DFT results

* CaO6SnW (P312, trigonal): DD-RSH-CAM calculated E_gap 5.5 eV
* Pb2S3 (C2/m, monoclinic): HISS+SOC (remark: doubtful: so small a gap may close between the k-points) calculated E_gap 0.1 eV